Q: What does r²SCAN+rVV10 give for ferroelectric orthorhombic (Pca2_1) HfO₂(111) sandwiched between short-circuited N-terminated VN(111) electrodes (film: 6 cation layers, electrodes: rock-salt VN strained to film, model: abrupt and single-domain, P reference: cubic fluorite, layer numbering: from the interface P points away from) (remark: not checked against measurements; the electrode is strained by up to 7.3%; an electrode reconstructed)?
A: The cation ⟨q_Bader⟩ in cation layer 1 is 2.63 e, the cation ⟨q_Bader⟩ in cation layer 2 is 2.66 e, the cation ⟨q_Bader⟩ in cation layer 3 is 2.66 e, the cation ⟨q_Bader⟩ in cation layer 4 is 2.66 e, the cation ⟨q_Bader⟩ in cation layer 5 is 2.66 e and the cation ⟨q_Bader⟩ in cation layer 6 is 2.60 e.

Q: What does DFT-r2SCAN give for a suspended (111)-oriented film, 3.07 nm in thickness, of Al₃Sc (scandium trialuminide) (Pm-3m) (13-atomic-layer slab, ordered N adsorption on the top side at 3.5 × 10¹⁴ atoms/cm², conduction along [10-1] at 300 K, site-projected within atomic spheres)?
A: The relative contribution of atomic layer 6 from the top (aluminum and scandium) to the ballistic conductance is 8.4 %, the relative contribution of atomic layer 7 from the top (aluminum and scandium) to the ballistic conductance is 8.0 %, the relative contribution of atomic layer 8 from the top (aluminum and scandium) to the ballistic conductance is 8.1 %, the relative contribution of atomic layer 9 from the top (aluminum and scandium) to the ballistic conductance is 7.9 %, the relative contribution of atomic layer 10 from the top (aluminum and scandium) to the ballistic conductance is 6.7 % and the relative contribution of atomic layer 11 from the top (aluminum and scandium) to the ballistic conductance is 6.5 %.